compound & system & functional & remark & core-level Zn 2p3/2 binding energy (from the vacuum level of the adsorbate-free surface, calibrated to one measured line) [eV] \\
\hline
bare amorphous InGaZnO$_4$ substrate & surface Zn atom (bonded to 3 O, and to N of the adsorbate; 1.1 Å below the adsorbate-free surface's top heavy atom) beside reacted ZrCp(NMe2)3 (split into C9H17N2Zr (on O and Zn) and C2H6N (on Ga)), θ = 0.86 nm⁻² & HSE06 ΔSCF on r²SCAN+rVV10 geometries & its lab check passed, but had no case like this; one small patch, and a learned potential made the glass; its calibration, in a metal, may not carry over; other products may be lower & 1027.63 \\
hydroxylated α-Al2O3(0001), with 15.3 bridging OH per nm² & Zn atom (bonded to 2 C, and to O of the surface) of intact adsorbed ZnEt2, coverage 0.73 per nm² & HSE06 ΔSCF on r²SCAN+rVV10 geometries & its lab check passed, but had no case like this; its calibration, in a metal, may not carry over & 1026.02 \\
hydroxylated (0001) surface of wurtzite ZnO with 5.6 bridging OH groups per nm² & surface Zn atom (bonded to 4 O; 1.2 Å below the adsorbate-free surface's top heavy atom; one of 3 alike) beside the adsorbed product of the step O-H* + WF6 → O-WF5* + HF, θ = 0.92 nm⁻² & HSE06 ΔSCF on r²SCAN+rVV10 geometries & its lab check passed, but had no case like this; the slab has an unscreened polarization field; the slab's own field lowers the top's lines by roughly 0.2 eV against the substrate's; its calibration, in a metal, may not carry over; the product may have lower forms & 1024.69 \\